Computed values

Within HSE06 hybrid DFT, neutral Li in an interstitial position in half-Heusler NbIrGe (24-atom simulation cell) (remark: doubtful) is found to have a total spin magnetic moment of the cell of 0.250 Bohr magnetons and a max. atomic spin moment ms of 0.034 Bohr magnetons.
Na on the Ca site (site 3 of 3) in Ca₅ZnO₆ in C2/m, monoclinic (site fraction 1/20) was studied in r2SCAN meta-GGA, where its total spin magnetic moment of the cell equals 0.999 Bohr magnetons and its max. atomic spin moment ms equals 0.074 Bohr magnetons.
Li substituting for Si in CuSiO3 in Pmma (25% Li) was studied in PBEsol+SOC (remark: not the ground state; doubtful: the moment doesn't fit the electron count, so bands are partly filled on this k-mesh), where its total spin magnetic moment of the cell equals 1.521 Bohr magnetons, its max. atomic spin moment ms equals 0.253 Bohr magnetons and its largest absolute orbital contribution to an atom's magnetic moment equals 0.027 Bohr magnetons.
Cd on the Ti site in geikielite (magnesium titanium trioxide) (doped with 25% cadmium) was studied in LDA (VWN), where its total spin magnetic moment of the cell equals 2 Bohr magnetons and its max. atomic spin moment ms equals 0.398 Bohr magnetons.